{"formula": "clean Si(001)-2×1, strained by −3.0% in its plane", "case": "reaction SiHCl3(g) → SiHCl2* + Cl* (dissociative adsorption; the two halves go to the two atoms of one dimer) at whichever two nearby dimer atoms give the lowest path (bare Si and bare Si), 2.22 nm² cell", "xc": "HSE06-D3(BJ)//r2SCAN+rVV10", "remark": "not checked against measurements", "adsorption energy before reaction (negative if bound) [eV]": -0.58, "reaction energy (from the separated reactants to the product) [eV]": -2.64}
{"formula": "OH-terminated α-cristobalite SiO₂(101), 4.9 single SiOH/nm²", "case": "reaction O-H* + HfCp(NMe2)3 → O-Hf(C5H5)(NMe2)2* + HNMe2 (first ligand exchange), surface cell area 1.63 nm²", "xc": "ωB97M-V//r2SCAN+rVV10", "remark": "not checked against measurements", "adsorption energy before reaction (negative if bound) [eV]": -1.10, "reaction energy (from the separated reactants to the separated products) [eV]": -1.59, "reaction energy (from the separated reactants to the separated products, at the best site found) [eV]": -1.83, "reaction energy (from the separated reactants to the adsorbed products, before desorption) [eV]": -2.37, "desorption energy of the gaseous product [eV]": 0.78}